compound & symmetry & case & theory & work function [eV] \\
\hline
KLaTh2Te4 & R-3m & (01-18) surface & PBEsol & 2.88 \\